Calculated properties

Formula & Case & Method & Remark & Post-adsorption work function φ [eV] \\
\hline
clean (111) surface of rhodium & reacted COS (split into CO (on Rh) and S (on Rh)), coverage 1.01 per nm² & r2SCAN on r2SCAN+rVV10 geometries & other products may be lower & 5.56 \\
clean (0001) surface of cobalt & reacted SiH(NMe2)3 (split into C6H18N3Si (on Co) and H (on Co)), coverage 1.19 per nm² & r2SCAN on r2SCAN+rVV10 geometries & other products may be lower & 3.35 \\
bare C54-TiSi2(001) & intact adsorbed EtOH, coverage 0.64 per nm² & r2SCAN on r2SCAN+rVV10 geometries & the thin slab distorts; the surface is metastable, as it has a lower form & 3.18 \\
clean (110) surface of tungsten & reacted RuO4 (split into Ru (on W) and 4 × O (on W)), coverage 0.88 per nm² & r2SCAN on r2SCAN+rVV10 geometries & other products may be lower & 4.52 \\
CoSi$_2$(111) without adsorbates, its outer trilayer consisting of one Co plane between two Si planes & intact adsorbed CH3, coverage 0.91 per nm² & r2SCAN on r2SCAN+rVV10 geometries & - & 5.02 \\
clean (0001) surface of ruthenium & intact adsorbed RuCp2, coverage 0.99 per nm² & r2SCAN on r2SCAN+rVV10 geometries & partly dissociated, with a bond stretched by over 18%; at best metastable, as a reacted form is lower & 3.37 \\
bare Ir(111) & reacted RuO4 (split into O3Ru (on Ir) and O (on Ir)), coverage 0.98 per nm² & r2SCAN on r2SCAN+rVV10 geometries & other products may be lower & 5.86 \\
bare, unpassivated (100) TiN & intact adsorbed HfI4, coverage 0.86 per nm² & r2SCAN on r2SCAN+rVV10 geometries & - & 3.85 \\
Mo(110)-(2×1)-O (θ = 1/2, 3-fold hollow sites) & intact adsorbed MoF6, coverage 0.89 per nm² & r2SCAN on r2SCAN+rVV10 geometries & partly dissociated, with a bond stretched by over 18%; at best metastable, as a reacted form is lower; a bond of the surface opens & 6.07 \\
clean (111) surface of copper & intact adsorbed NO2, coverage 1.14 per nm² & r2SCAN on r2SCAN+rVV10 geometries & - & 5.30 \\
bare, unpassivated (110) RuAl & intact adsorbed SiH3(NMe2), coverage 1.00 per nm² & r2SCAN on r2SCAN+rVV10 geometries & at best metastable, as a reacted form is lower & 3.87 \\
clean (010)-oriented NiSi surface (Pnma convention, b shorter than a and c) & reacted GaEt3 (split into C2H5Ga (on Ni) and 2 × C2H5 (on Si)), coverage 0.89 per nm² & r2SCAN on r2SCAN+rVV10 geometries & the thin slab distorts; the surface is metastable, as it has a lower form; other products may be lower & 3.91 \\